Simulation summary

According to DFT-r2SCAN, Sr2IrInC [#123] has an Im ε_inter at ħω = 3 eV of 5.3 and an Im ε_inter at ħω = 5 eV of 3.9.
At the DFT-HSE06 level, OF2 [Pnma] shows a theoretical energy band gap of 5.5 eV.
At the DFT-r2SCAN level, Y3GaN2 [P63/mmc] (remark: metallic, and in good metals electrons carry most of the heat) shows a Pugh ratio (K/G) of 1.52, a longitudinal elastic wave velocity (v_l) of 6.16 km/s, a shear-wave speed c_s of 3.65 km/s, an average elastic wave velocity v_m of 4.04 km/s, a θ_D of 459 K and a minimum lattice thermal conductivity κ_min of 1.1 W/m-K.
According to DFT-r2SCAN, Eu3BiO7 [#2] has a μ_0M_s of 1.31 T.
At the DFT-r2SCAN level, Nb4AlB [#124] shows a shortest Nb–B bond length of 2.44 Å and a minimum Al–Al interatomic distance of 2.54 Å.
At the DFT-r2SCAN level, Al4GeS7 [#31] shows a mean atomic volume of 24 A^3/atom.
At the r²SCAN+U level, Co3Mn3V2O16 [#1] shows an electron DOS effective mass of 13 m_e, an effective density of states at the conduction band edge at 300 K of 1.1e+21 cm⁻³, an energy difference from the first conduction band to the next with the same spin of 0.05 eV, an absolute energy difference between the majority- and minority-spin conduction band edges of 0.05 eV, an effective mass (holes) of 8.7 m_e and a hole DOS mass m_dh of 7.6 m_e.
According to DFT-r2SCAN, UFeGa [#189] has a magnitude of the U spin magnetic moment with spin-orbit coupling of 1.93 μB, a magnitude of the Fe spin magnetic moment with spin-orbit coupling of 2.12 μB and a total spin moment M_spin with spin–orbit coupling (SOC) of 0.44 μB per formula unit.